According to BEEF-vdW, Al3Ga3S6TeSe2 (Cm) has an energy of mixing from AlGaS2Se and AlGaS2Te in the Cm structure of 1.085 meV/atom.